Simulation summary

- Ba2CuLiO4 (space group P4/mmm): HSEsol (remark: doubtful) hole conductivity effective mass (directional harmonic mean) 1.083 m0